Relaxed structures from a DFT study of interstitial Ar in Ga3AlP4 (P-43m)

They can include metastable forms and reference structures, such as a clean host or a free molecule. Learned potentials proposed many of the starting structures, and made any amorphous part.

A periodic cell (Al12ArGa36P48, charge +1, atomic moments summing to 0.5 μB), relaxed in r2SCAN:
97
Lattice="5.4595 10.9189 5.4595 5.4595 5.4595 -10.9189 -5.4595 10.9189 -5.4595" pbc="T T T"
Ar 3.105 17.658 -13.195
P 1.268 14.93 -12.311
Ga 2.74 8.205 -10.91
Al 0.002 10.935 -10.897
Ga 2.742 13.643 -10.94
Al 0.006 16.414 -10.939
Ga 2.804 19.31 -10.691
P 1.371 12.307 -9.555
P 4.09 15.018 -9.565
P 1.403 17.765 -9.576
P 4.111 9.569 -9.55
P -1.342 15.063 -9.538
P 4.141 20.66 -9.377
Ga 0.05 8.249 -8.202
Ga 5.445 8.16 -8.202
Ga 2.748 10.945 -8.187
Ga 5.458 13.645 -8.192
Ga 0.013 13.671 -8.188
Ga 2.743 16.395 -8.192
Ga 0.006 19.103 -8.193
Ga 5.352 24.485 -8.198
Ga 5.491 19.15 -8.139
Ga 2.675 21.921 -8.09
P 4.083 6.826 -6.835
P 6.865 9.516 -6.817
P 1.385 9.602 -6.81
P -1.363 12.286 -6.846
P 4.115 12.281 -6.814
P 1.38 15.024 -6.827
P 6.821 15.02 -6.842
P 4.108 17.759 -6.831
P 1.343 20.475 -6.811
P 6.849 20.515 -6.793
P 4.05 23.223 -6.744
Al 0.028 5.476 -5.465
Ga 2.738 8.21 -5.46
Al 5.474 10.893 -5.465
Al -0.009 10.958 -5.461
Ga -2.732 13.615 -5.48
Ga 2.738 13.647 -5.464
Ga 8.157 13.622 -5.48
Al -0.003 16.349 -5.451
Al 5.476 16.392 -5.475
Ga 2.733 19.116 -5.471
Ga 2.728 2.791 -5.417
P -4.344 12.234 -4.355
P -1.376 9.478 -4.193
P 1.374 6.849 -4.099
P 4.098 9.559 -4.09
P 1.358 12.306 -4.068
P 6.803 12.286 -4.095
P -1.354 14.968 -4.058
P 4.118 15.02 -4.126
P 9.513 14.99 -4.123
P 1.373 17.738 -4.124
P 6.834 17.762 -4.102
P 4.093 20.481 -4.098
Ga -3.365 10.319 -3.377
Ga 2.836 16.459 -2.787
Ga -0.014 19.076 -2.773
Ga 0.017 2.749 -2.733
Ga -2.72 5.472 -2.73
Ga 2.739 5.491 -2.717
Ga -0.009 8.183 -2.723
Ga 2.739 10.932 -2.728
Ga 5.451 13.659 -2.733
Ga 0.222 13.832 -2.665
Ga -2.721 16.37 -2.727
Ga 8.182 16.378 -2.744
Ga 2.723 21.837 -2.741
P 1.382 4.105 -1.359
P -1.353 6.825 -1.362
P 4.114 6.825 -1.351
P 1.364 9.561 -1.377
P 4.1 12.293 -1.359
P 6.827 15.022 -1.373
P -1.361 17.735 -1.368
P 4.182 17.768 -1.415
P 1.342 20.445 -1.416
P 1.543 15.189 -1.333
P -0.595 12.964 -0.603
Ga 2.732 19.033 -0.11
Al 0.02 5.463 0.006
Ga 2.729 8.183 -0.008
Al 5.456 10.93 0.011
Ga 2.787 13.685 0.017
Al 0.027 16.416 0.014
Al 0.115 10.886 0.108
P 1.372 6.825 1.369
P 4.085 9.556 1.351
P 1.425 12.335 1.418
P 6.829 12.303 1.367
P 4.129 15.053 1.375
P 1.377 17.769 1.367
Ga 2.735 10.914 2.724
P 4.034 12.331 4.021
Al 5.279 10.85 5.27

A periodic cell (Al12ArGa36P48, charge +2), relaxed in r2SCAN:
97
Lattice="5.4595 10.9189 5.4595 5.4595 5.4595 -10.9189 -5.4595 10.9189 -5.4595" pbc="T T T"
P 0.345 15.416 -13.316
P 4.012 17.651 -12.336
Ar 2.247 15.071 -11.405
Al -0.278 16.488 -11.097
Ga 2.734 8.224 -10.921
Al 0.029 10.872 -10.89
Ga 2.704 19.048 -10.947
Ga 3.332 13.118 -10.321
P 1.306 17.648 -9.656
P 4.086 9.622 -9.574
P -1.353 15.029 -9.608
P 4.076 20.412 -9.577
P 1.374 12.243 -9.482
P 4.351 14.964 -9.303
Ga 2.609 5.644 -8.155
Ga -0.046 8.226 -8.176
Ga 5.452 8.306 -8.2
Ga -2.731 10.963 -8.195
Ga 0.03 13.707 -8.185
Ga 2.73 16.357 -8.195
Ga 0 19.046 -8.223
Ga 5.455 19.086 -8.198
Ga 2.705 21.732 -8.192
Ga 2.743 10.89 -8.092
Ga 5.526 24.122 -8.129
Ga 5.694 13.611 -7.954
P 3.943 7.07 -6.853
P -1.358 12.341 -6.85
P 1.289 9.603 -6.798
P 6.849 9.581 -6.804
P 4.142 12.278 -6.763
P 1.388 15.024 -6.806
P 4.095 17.731 -6.836
P 1.347 20.405 -6.837
P 6.815 20.466 -6.837
P 4.027 23.084 -6.769
P 7.009 15.049 -6.648
Ga 2.716 2.748 -5.465
Al -0.001 5.5 -5.463
Al -0.042 10.971 -5.452
Ga -2.653 13.807 -5.549
Ga 2.743 19.098 -5.455
Ga 2.653 8.339 -5.394
Al 5.505 10.926 -5.408
Ga 2.742 13.645 -5.436
Al 0.03 16.398 -5.445
Al 5.457 16.381 -5.447
Ga 8.338 13.609 -5.317
P -4.124 12.545 -4.268
P 1.341 6.886 -4.1
P -1.405 9.561 -4.1
P 4.12 9.585 -4.053
P 1.369 12.273 -4.093
P -1.314 15.045 -4.068
P 4.103 15.015 -4.086
P 1.38 17.759 -4.082
P 6.757 17.831 -4.127
P 4.074 20.497 -4.084
P 6.875 12.3 -4.028
P 9.68 15.362 -3.954
Ga -2.86 11.069 -3.052
Ga 0.021 2.761 -2.778
Ga 2.745 5.517 -2.786
Ga -2.699 5.404 -2.705
Ga 0.014 8.248 -2.7
Ga 2.754 10.948 -2.708
Ga -0.019 13.59 -2.73
Ga 5.47 13.675 -2.705
Ga -2.675 16.388 -2.685
Ga 2.719 16.362 -2.732
Ga 0.028 19.134 -2.725
P 1.404 4.145 -1.457
P -1.284 6.777 -1.36
P 4.107 6.808 -1.367
P 1.399 9.566 -1.35
P 1.367 14.953 -1.389
P 6.835 15.06 -1.366
P 4.075 17.746 -1.375
P 1.365 20.521 -1.36
P 4.12 12.298 -1.349
P -1.285 17.758 -1.316
Al 0.033 0.168 -0.107
Al 0.105 5.431 -0.002
Ga 2.758 8.181 0.007
Al 0.005 10.884 -0.003
Al 5.466 10.892 -0.019
Ga 2.739 13.637 0.006
Al 0.008 16.275 -0.024
Ga 2.727 19.126 -0.028
P 6.816 12.285 1.333
P 4.11 15.032 1.341
P 1.429 17.628 1.29
P 1.422 6.821 1.407
P 4.106 9.555 1.369
P 1.353 12.273 1.354
Ga 2.747 10.928 2.719
P 4.074 12.364 4.03

A periodic cell (Al6ArGa18P24, charge +2), relaxed in r2SCAN with forces of up to 0.13 eV/Å left:
49
Lattice="-5.4595 -5.4595 5.4595 -5.4595 5.4595 5.4595 -5.4595 0 -10.9189" pbc="T T T"
P -6.77 -1.145 -9.393
Ga -8.25 0.076 -8.106
P -6.853 1.352 -6.753
Al -10.889 -5.407 -5.462
Ga -8.149 -2.815 -5.485
Ga -8.105 2.848 -5.495
Al -10.888 -0.41 -5.417
Al -5.463 -0.029 -5.449
P -9.712 1.61 -4.262
P -9.523 -4.106 -4.089
P -6.821 -1.421 -4.126
P -4.096 1.311 -4.101
Ga -8.264 -0.133 -2.799
Ga -5.537 2.598 -2.755
Ga -10.956 -2.852 -2.721
Ga -2.733 -0.061 -2.74
Ga -10.907 2.871 -2.643
P -12.282 1.391 -1.492
P -9.624 -1.439 -1.417
P -14.859 -1.179 -1.354
P -6.935 1.279 -1.435
P -4.04 -1.419 -1.316
P -9.482 4.114 -1.306
Al -11.061 -0.056 -0.177
Ga -8.209 -2.841 -0.089
Al -5.513 -0.041 -0.043
Ga -8.166 2.669 0.016
P -9.759 1.314 1.142
P -6.848 -1.474 1.283
P -12.253 -1.362 1.38
P -4.16 1.324 1.38
P -6.774 3.994 1.446
Ga -8.787 -0.577 2.14
Ga -5.486 -2.813 2.7
Ga -13.639 -0.022 2.713
Ga -10.919 2.683 2.752
Ga -5.197 2.823 2.859
Ar -7.83 1.367 3.336
P -4.047 -1.491 4.037
P -6.836 -4.145 4.066
P -9.653 -1.516 4.08
P -12.272 1.294 4.07
P -5.872 1.746 5.07
Ga -8.224 -2.837 5.423
Al -10.937 -0.067 5.448
Ga -8.084 2.895 5.763
P -9.546 1.349 6.752
P -6.896 -1.515 6.859
Ga -8.143 0.067 8.078

A periodic cell (Al6ArGa18P24, charge +2), relaxed in r2SCAN with forces of up to 0.12 eV/Å left:
49
Lattice="-5.4595 -5.4595 5.4595 -5.4595 5.4595 5.4595 -5.4595 0 -10.9189" pbc="T T T"
Ga -8.182 -0.041 -8.169
P -6.803 1.389 -6.876
P -9.574 -1.343 -6.749
Ga -8.207 -2.822 -5.523
Al -5.446 -0.017 -5.526
Ga -8.068 2.813 -5.531
Al -10.766 0.25 -5.282
P -6.76 -1.471 -4.201
P -9.638 -4.035 -4.092
P -4.117 1.324 -4.139
P -9.294 1.502 -4.068
P -12.303 4.041 -4.051
P -11.9 -0.363 -3.073
Ga -2.803 -0.19 -2.903
Ga -8.063 -0.073 -2.791
Ga -5.523 2.728 -2.845
Ga -10.748 2.813 -2.772
Ga -10.796 -2.586 -2.483
P -11.956 1.246 -1.486
P -4.099 -1.415 -1.368
P -6.75 1.304 -1.421
P -9.464 4.127 -1.375
P -9.305 -1.361 -1.248
Ga -8.144 2.645 -0.089
Ga -8.091 -2.843 0.049
Al -5.502 -0.105 0.011
Al -10.7 -0.012 0.072
Al -0.109 -0.009 0.052
P -12.243 -1.275 1.29
P -6.817 3.979 1.286
P -6.837 -1.421 1.4
P -4.169 1.257 1.406
P -9.439 1.38 1.421
Ga -13.648 0.042 2.676
Ga -10.89 2.689 2.715
Ga -5.536 2.668 2.741
Ga -5.511 -2.714 2.784
Ga -8.152 -0.056 2.755
P -6.889 -4.332 3.899
P -9.626 -1.408 4.015
P -12.254 1.326 4.054
P -6.821 1.297 4.169
P -4.225 4.034 4.171
Ga -8.759 -3.356 4.907
Al -10.963 -0.061 5.43
Ga -8.184 2.706 5.463
Ar -6.79 -2.073 5.787
P -9.681 1.421 6.776
Ga -8.649 -0.085 8.114

A periodic cell (Al6ArGa18P24, charge +1, atomic moments summing to 0.6 μB), relaxed in r2SCAN with forces of up to 0.13 eV/Å left:
49
Lattice="-5.4595 -5.4595 5.4595 -5.4595 5.4595 5.4595 -5.4595 0 -10.9189" pbc="T T T"
P -6.876 1.308 -6.832
Ga -8.856 -3.443 -6.088
Al -5.38 0.091 -5.505
Ga -8.235 2.678 -5.464
Ar -8.116 -2.089 -4.223
P -9.838 -4.4 -4.144
P -9.557 1.299 -4.084
P -6.119 -0.679 -3.451
Ga -10.987 -2.794 -2.768
Ga -2.772 -0.008 -2.721
Ga -10.936 2.676 -2.728
Ga -5.467 2.732 -2.73
Ga -8.156 0.211 -2.514
P -12.323 1.219 -1.455
P -6.885 -4.102 -1.433
P -9.587 -1.365 -1.411
P -9.591 4.058 -1.357
P -4.009 -1.396 -1.252
P -6.8 1.519 -1.199
Ga -8.198 -2.697 -0.062
Al -10.969 -0.061 0.009
Al -5.447 -0.005 0.01
Ga -8.243 2.786 0.1
P -6.88 -1.346 1.291
P -9.506 -4.027 1.353
P -12.323 -1.425 1.35
P -9.61 1.349 1.361
P -4.097 1.327 1.382
P -6.863 4.108 1.405
Ga -5.608 -2.787 2.59
Ga -13.701 -0.069 2.679
Ga -2.752 -0.086 2.71
Ga -8.219 -0.021 2.712
Ga -5.504 2.674 2.704
Ga -10.811 2.721 2.846
P -4.24 -1.457 3.953
P -6.88 -4.127 4.075
P -9.576 -1.372 4.081
P -6.83 1.3 4.089
P -4.144 4.013 4.073
Ga -8.246 -2.782 5.427
Al -11.005 -0.045 5.408
Al -5.683 5.23 5.384
Al -5.479 -0.081 5.452
Ga -8.207 2.594 5.499
P -6.859 -1.453 6.764
P -9.636 1.274 6.791
P -6.911 3.935 6.858
Ga -8.248 -0.145 8.091

A periodic cell (Al6ArGa18P24, charge +1, atomic moments summing to 0.6 μB), relaxed in r2SCAN with forces of up to 0.11 eV/Å left:
49
Lattice="-5.4595 -5.4595 5.4595 -5.4595 5.4595 5.4595 -5.4595 0 -10.9189" pbc="T T T"
P -6.86 1.326 -6.837
P -9.55 4.084 -6.777
Al -5.5 -0.044 -5.452
Ga -8.212 -2.777 -5.447
Al -10.929 -0.033 -5.434
Ga -8.176 2.707 -5.417
P -9.572 -4.134 -4.064
P -6.823 -1.452 -4.123
P -12.28 -1.396 -4.08
P -9.472 1.238 -4.063
P -4.146 1.363 -4.115
Ar -12.188 3.157 -3.069
Ga -10.935 -2.761 -2.71
Ga -8.114 -0.132 -2.712
Ga -13.613 -0.044 -2.704
Ga -2.798 0.037 -2.745
Ga -5.456 2.661 -2.65
Ga -10.323 2.045 -2.063
P -4.253 -1.353 -1.5
P -9.539 -1.426 -1.338
P -6.853 1.325 -1.335
P -9.481 4.046 -1.243
P -12.255 1.08 -1.086
Ga -8.177 -2.773 0.013
Al -5.492 -0.002 -0.002
Ga -8.098 2.718 0.12
Al -10.847 -0.214 0.203
P -2.041 -0.63 0.633
P -6.836 -1.354 1.344
P -4.272 1.521 1.344
P -9.514 1.317 1.403
P -6.835 4.169 1.425
P -12.297 -1.485 1.483
Ga -5.465 -2.689 2.672
Ga -13.65 -0.063 2.749
Ga -2.936 0.199 2.685
Ga -10.973 2.64 2.675
Ga -8.155 -0.018 2.773
Ga -5.538 2.816 2.791
P -6.858 -4.006 4.016
P -9.566 -1.356 4.105
P -4.093 -1.366 4.066
P -12.297 1.319 4.104
P -6.822 1.386 4.141
Al -5.444 -5.342 5.35
Ga -8.356 2.769 5.282
Ga -8.221 -2.707 5.456
Al -10.9 0.01 5.488
P -9.51 1.388 6.839

A periodic cell (Al6ArGa18P24, charge +2), relaxed in HSE06:
49
Lattice="-5.4595 -5.4595 5.4595 -5.4595 5.4595 5.4595 -5.4595 0 -10.9189" pbc="T T T"
P -6.857 1.277 -6.968
P -9.461 -1.381 -6.878
P -9.543 4.1 -6.771
Al -10.858 -0.085 -5.476
Al -5.472 -0.027 -5.525
Ga -8.134 2.683 -5.499
Ga -8.123 -2.736 -5.437
P -9.606 -4.126 -4.194
P -12.255 -1.381 -4.111
P -6.688 -1.42 -4.064
P -9.437 1.247 -4.138
Ar -11.231 4.146 -3.465
Ga -2.745 0.19 -2.863
Ga -10.902 -2.761 -2.766
Ga -8.093 -0.097 -2.75
Ga -13.609 -0.077 -2.721
Ga -10.331 2.177 -2.208
P -9.546 -1.37 -1.41
P -6.855 1.411 -1.422
P -3.958 -1.069 -1.279
P -12.259 1.29 -1.318
P -9.37 4.066 -1.217
Ga -8.176 -2.712 -0.071
Al -10.885 -0.067 0.043
Al -5.523 0.158 -0.027
Ga -8.048 2.727 0.127
P -2.365 -0.972 0.297
P -9.613 -4.032 1.24
P -6.785 -1.338 1.241
P -12.28 -1.402 1.342
P -4.237 1.585 1.306
P -9.48 1.338 1.368
P -6.817 4.17 1.439
Ga -2.989 0.109 2.544
Ga -5.397 -2.613 2.614
Ga -10.915 -2.725 2.699
Ga -8.15 -0.084 2.669
Ga -13.637 -0.013 2.663
Ga -10.812 2.643 2.778
Ga -5.487 2.848 2.789
P -6.861 -3.859 3.905
P -9.566 -1.343 4.043
P -6.719 1.238 4.002
P -12.276 1.347 4.074
Al -5.578 -5.302 5.141
Ga -8.203 -2.642 5.418
Al -10.943 -0.044 5.427
Ga -8.087 2.265 5.507
P -9.601 1.246 6.868

A periodic cell (Al6ArGa18P24, charge +1, net moment 1 μB), relaxed in HSE06:
49
Lattice="-5.4595 -5.4595 5.4595 -5.4595 5.4595 5.4595 -5.4595 0 -10.9189" pbc="T T T"
P -6.843 1.315 -6.909
P -9.534 -1.326 -6.81
Ga -8.225 2.633 -5.583
Ga -8.206 -2.755 -5.484
Al -5.514 -0.001 -5.502
P -9.807 -4.134 -4.362
P -6.833 -1.388 -4.081
P -9.581 1.359 -4.121
Ga -10.95 -2.753 -2.77
Ga -8.213 0.001 -2.755
Ga -2.717 0.118 -2.844
Ga -11.033 2.628 -2.752
Ga -5.277 -2.541 -2.701
Ga -13.654 -0.043 -2.709
Ga -5.51 2.721 -2.746
Ar -7.833 -4.202 -2.282
P -9.541 -1.385 -1.379
P -3.957 -1.185 -1.368
P -6.843 1.347 -1.391
P -9.681 3.998 -1.4
P -12.328 1.303 -1.348
P -6.088 -3.404 -0.627
Al -0.205 -0.029 -0.219
Ga -8.207 2.707 -0.053
Al -10.917 0 -0.016
Al -5.45 0.046 -0.012
Ga -8.152 -2.518 0.189
P -12.317 -1.454 1.235
P -9.596 -4.046 1.278
P -1.373 -1.361 1.342
P -4.106 1.402 1.337
P -6.874 4.106 1.313
P -9.582 1.391 1.376
P -6.798 -1.169 1.499
Ga -14.311 -0.608 2.062
Ga -5.42 -2.654 2.729
Ga -2.762 -0.007 2.665
Ga -5.51 2.728 2.68
Ga -8.218 0.115 2.812
P -6.884 -3.988 3.965
P -9.599 -1.336 4.056
P -6.833 1.43 4.136
P -4.152 4.065 4.055
Ga -8.222 -2.699 5.421
Al -5.484 0.008 5.448
Ga -8.205 2.771 5.468
Al -10.838 -0.028 5.554
P -6.839 -1.363 6.8
P -9.501 1.383 6.886

A periodic cell (Al6ArGa18P24), relaxed in HSE06 with forces of up to 0.11 eV/Å left:
49
Lattice="-5.4595 -5.4595 5.4595 -5.4595 5.4595 5.4595 -5.4595 0 -10.9189" pbc="T T T"
P -6.831 1.358 -6.844
Ga -8.31 -2.626 -5.586
Ga -8.194 2.685 -5.468
Al -5.481 0.03 -5.446
P -9.637 -4.107 -4.105
P -6.833 -1.292 -4.091
P -9.563 1.357 -4.097
Ga -10.96 -2.738 -2.76
Ga -2.696 0.021 -2.751
Ga -10.943 2.715 -2.772
Ga -8.18 0.033 -2.73
Ga -5.451 2.684 -2.727
Ga -5.337 -2.622 -2.614
P -12.302 1.351 -1.469
P -14.996 -1.358 -1.354
P -9.506 -1.428 -1.427
P -6.819 -4.105 -1.289
P -4.014 -1.274 -1.284
P -6.811 1.36 -1.347
P -9.638 3.994 -1.267
Al -10.842 -0.092 -0.077
Ga -8.174 -2.736 0.024
Al -5.463 0.026 0.036
Al -0.021 0.003 -0.027
Ga -8.134 2.713 0.041
P -1.359 -1.35 1.35
Ar -12.255 1.33 1.333
P -9.541 -4.102 1.36
P -12.289 -1.478 1.37
P -6.818 -1.361 1.366
P -9.451 1.349 1.388
P -4.096 1.402 1.361
P -6.793 4.097 1.384
Ga -5.469 -2.737 2.694
Ga -2.722 0.029 2.685
Ga -13.768 -0.137 2.844
Ga -8.145 -0.006 2.755
Ga -5.444 2.74 2.758
P -4.173 -1.274 4.007
P -6.817 -4.08 4.074
P -9.565 -1.359 4.075
P -6.815 1.379 4.115
Ga -8.202 -2.724 5.423
Al -10.91 -0.007 5.475
Al -5.484 0.017 5.477
Ga -8.17 2.726 5.484
P -6.846 -1.375 6.793
P -9.556 1.361 6.809
Ga -8.203 -0.014 8.143

A periodic cell (Al6ArGa18P24, charge +2), relaxed in DD-RSH-CAM:
49
Lattice="-5.4595 -5.4595 5.4595 -5.4595 5.4595 5.4595 -5.4595 0 -10.9189" pbc="T T T"
P -6.855 1.268 -6.97
P -9.455 -1.381 -6.871
P -9.544 4.104 -6.76
Al -10.856 -0.089 -5.476
Al -5.475 -0.03 -5.527
Ga -8.129 2.679 -5.501
Ga -8.122 -2.737 -5.428
P -9.613 -4.132 -4.199
P -12.252 -1.379 -4.11
P -6.677 -1.422 -4.06
P -9.443 1.249 -4.146
Ar -11.231 4.142 -3.467
Ga -2.75 0.192 -2.862
Ga -10.901 -2.763 -2.764
Ga -8.095 -0.097 -2.757
Ga -13.612 -0.078 -2.72
Ga -10.33 2.178 -2.206
P -9.553 -1.362 -1.408
P -6.86 1.41 -1.423
P -3.955 -1.072 -1.269
P -12.264 1.29 -1.316
P -9.372 4.073 -1.216
Ga -8.178 -2.711 -0.075
Al -10.89 -0.065 0.043
Al -5.522 0.162 -0.03
Ga -8.047 2.73 0.129
P -2.358 -0.971 0.296
P -9.62 -4.034 1.232
P -6.781 -1.334 1.233
P -12.279 -1.4 1.341
P -4.239 1.584 1.306
P -9.484 1.334 1.363
P -6.814 4.177 1.441
Ga -2.985 0.103 2.541
Ga -5.393 -2.604 2.613
Ga -10.916 -2.726 2.699
Ga -8.15 -0.086 2.668
Ga -13.639 -0.011 2.66
Ga -10.799 2.644 2.787
Ga -5.486 2.852 2.794
P -6.859 -3.855 3.902
P -9.57 -1.341 4.045
P -6.71 1.23 4.002
P -12.273 1.346 4.075
Al -5.582 -5.3 5.139
Ga -8.202 -2.641 5.419
Al -10.944 -0.044 5.426
Ga -8.086 2.259 5.507
P -9.609 1.242 6.868

A periodic cell (Al6ArGa18P24, charge +1, net moment 1 μB), relaxed in DD-RSH-CAM:
49
Lattice="-5.4595 -5.4595 5.4595 -5.4595 5.4595 5.4595 -5.4595 0 -10.9189" pbc="T T T"
P -6.839 1.312 -6.909
P -9.536 -1.321 -6.805
Ga -8.219 2.635 -5.582
Ga -8.205 -2.754 -5.483
Al -5.517 -0.003 -5.503
P -9.811 -4.132 -4.366
P -6.831 -1.387 -4.082
P -9.581 1.364 -4.12
Ga -2.721 0.12 -2.85
Ga -10.948 -2.752 -2.769
Ga -8.214 0.001 -2.756
Ga -5.28 -2.544 -2.7
Ga -13.654 -0.046 -2.707
Ga -11.033 2.63 -2.746
Ga -5.51 2.718 -2.746
Ar -7.834 -4.201 -2.283
P -9.543 -1.384 -1.377
P -3.959 -1.182 -1.365
P -6.841 1.342 -1.389
P -9.677 4.005 -1.394
P -12.326 1.299 -1.343
P -6.081 -3.411 -0.62
Al -0.208 -0.024 -0.222
Ga -8.208 2.703 -0.053
Al -10.916 -0.002 -0.017
Al -5.45 0.047 -0.013
Ga -8.151 -2.521 0.187
P -12.311 -1.446 1.239
P -9.602 -4.049 1.268
P -1.366 -1.357 1.339
P -4.108 1.401 1.334
P -6.875 4.104 1.312
P -9.588 1.385 1.373
P -6.795 -1.165 1.496
Ga -14.315 -0.605 2.059
Ga -5.417 -2.652 2.726
Ga -2.762 -0.008 2.664
Ga -5.511 2.727 2.681
Ga -8.219 0.116 2.813
P -6.885 -3.987 3.961
P -9.601 -1.337 4.055
P -6.83 1.428 4.143
P -4.156 4.067 4.061
Ga -8.221 -2.698 5.42
Al -5.481 0.011 5.451
Ga -8.207 2.771 5.47
Al -10.84 -0.036 5.552
P -6.835 -1.36 6.797
P -9.505 1.376 6.883

A periodic cell (Al6ArGa18P24), relaxed in DD-RSH-CAM with forces of up to 0.12 eV/Å left:
49
Lattice="-5.4595 -5.4595 5.4595 -5.4595 5.4595 5.4595 -5.4595 0 -10.9189" pbc="T T T"
P -6.827 1.356 -6.842
Ga -8.309 -2.627 -5.585
Ga -8.194 2.685 -5.468
Al -5.481 0.03 -5.446
P -9.636 -4.111 -4.109
P -6.83 -1.293 -4.094
P -9.564 1.354 -4.099
P -4.085 1.356 -4.104
Ga -10.959 -2.739 -2.761
Ga -2.697 0.02 -2.753
Ga -10.943 2.716 -2.772
Ga -8.179 0.031 -2.73
Ga -5.45 2.685 -2.728
Ga -5.338 -2.623 -2.615
P -12.3 1.349 -1.465
P -9.51 -1.424 -1.424
P -6.815 -4.109 -1.29
P -14.997 -1.354 -1.35
P -4.018 -1.271 -1.281
P -6.809 1.357 -1.345
P -9.641 3.996 -1.263
Al -10.845 -0.089 -0.074
Ga -8.173 -2.737 0.022
Al -5.463 0.027 0.037
Al -0.022 0.003 -0.027
Ga -8.134 2.713 0.04
P -1.357 -1.347 1.347
Ar -12.259 1.334 1.337
P -12.288 -1.473 1.368
P -6.816 -1.358 1.363
P -9.455 1.348 1.386
P -4.098 1.399 1.359
P -6.789 4.098 1.382
Ga -5.469 -2.738 2.694
Ga -2.721 0.028 2.686
Ga -13.768 -0.137 2.843
Ga -8.145 -0.007 2.755
Ga -5.443 2.74 2.759
P -4.176 -1.271 4.01
P -6.816 -4.083 4.076
P -9.569 -1.355 4.077
P -6.813 1.376 4.117
Ga -8.203 -2.724 5.422
Al -10.91 -0.007 5.475
Al -5.484 0.018 5.477
Ga -8.171 2.726 5.484
P -6.843 -1.373 6.79
P -9.559 1.358 6.808
Ga -8.202 -0.015 8.143

A periodic cell (Al6ArGa18P24, charge +1, net moment 1 μB), relaxed in HSE06 with forces of up to 0.14 eV/Å left:
49
Lattice="-5.4595 -5.4595 5.4595 -5.4595 5.4595 5.4595 -5.4595 0 -10.9189" pbc="T T T"
P -6.857 1.326 -6.831
P -9.553 4.085 -6.774
Ga -8.215 -2.78 -5.45
Al -5.498 -0.046 -5.451
Al -10.93 -0.037 -5.434
Ga -8.177 2.706 -5.416
P -9.575 -4.134 -4.061
P -6.824 -1.454 -4.129
P -12.28 -1.396 -4.079
P -9.475 1.236 -4.065
P -4.148 1.359 -4.115
Ar -12.186 3.167 -3.073
Ga -10.936 -2.759 -2.706
Ga -8.11 -0.131 -2.715
Ga -13.617 -0.045 -2.704
Ga -2.793 0.04 -2.741
Ga -5.452 2.661 -2.648
Ga -10.324 2.044 -2.063
P -4.252 -1.354 -1.502
P -9.539 -1.419 -1.337
P -6.853 1.322 -1.333
P -9.479 4.046 -1.244
P -12.257 1.083 -1.092
Ga -8.181 -2.774 0.013
Al -5.485 -0.002 -0.002
Ga -8.094 2.719 0.12
Al -10.853 -0.214 0.201
P -2.054 -0.628 0.631
P -6.836 -1.353 1.338
P -4.27 1.522 1.344
P -9.517 1.316 1.395
P -6.833 4.174 1.425
P -12.296 -1.488 1.484
Ga -5.463 -2.685 2.669
Ga -13.65 -0.062 2.747
Ga -2.935 0.203 2.692
Ga -10.976 2.637 2.674
Ga -8.158 -0.018 2.768
Ga -5.539 2.819 2.793
P -6.85 -4.006 4.017
P -9.563 -1.355 4.108
P -4.091 -1.365 4.067
P -12.298 1.316 4.108
P -6.821 1.38 4.139
Ga -8.356 2.762 5.279
Al -5.447 -5.343 5.354
Ga -8.215 -2.711 5.457
Al -10.897 0.01 5.489
P -9.509 1.387 6.84

A periodic cell (Al6ArGa18P24, charge +1, net moment 1 μB), relaxed in DD-RSH-CAM with forces of up to 0.13 eV/Å left:
49
Lattice="-5.4595 -5.4595 5.4595 -5.4595 5.4595 5.4595 -5.4595 0 -10.9189" pbc="T T T"
P -6.854 1.321 -6.828
P -9.553 4.088 -6.771
Ga -8.217 -2.78 -5.453
Al -5.499 -0.046 -5.452
Al -10.93 -0.039 -5.434
Ga -8.177 2.705 -5.416
P -9.576 -4.136 -4.063
P -6.821 -1.451 -4.135
P -12.276 -1.395 -4.083
P -9.483 1.238 -4.071
P -4.152 1.358 -4.121
Ar -12.189 3.163 -3.072
Ga -10.935 -2.759 -2.705
Ga -8.111 -0.13 -2.72
Ga -13.615 -0.045 -2.705
Ga -2.795 0.042 -2.74
Ga -5.451 2.658 -2.643
Ga -10.326 2.039 -2.058
P -4.257 -1.35 -1.499
P -9.544 -1.412 -1.335
P -6.855 1.32 -1.329
P -9.488 4.052 -1.246
P -12.258 1.076 -1.085
Ga -8.181 -2.773 0.011
Al -5.487 -0.003 -0.002
Ga -8.096 2.727 0.12
Al -10.854 -0.217 0.205
P -2.046 -0.622 0.624
P -6.835 -1.35 1.335
P -4.275 1.518 1.339
P -9.519 1.314 1.39
P -6.828 4.181 1.423
P -12.293 -1.489 1.486
Ga -5.461 -2.684 2.668
Ga -13.65 -0.062 2.747
Ga -2.933 0.201 2.69
Ga -10.978 2.635 2.673
Ga -8.156 -0.017 2.769
Ga -5.539 2.819 2.795
P -6.845 -4.01 4.02
P -9.565 -1.351 4.111
P -4.093 -1.361 4.07
P -12.293 1.311 4.112
P -6.816 1.376 4.146
Ga -8.353 2.763 5.281
Al -5.44 -5.345 5.356
Ga -8.214 -2.713 5.456
Al -10.893 0.011 5.49
P -9.508 1.384 6.838
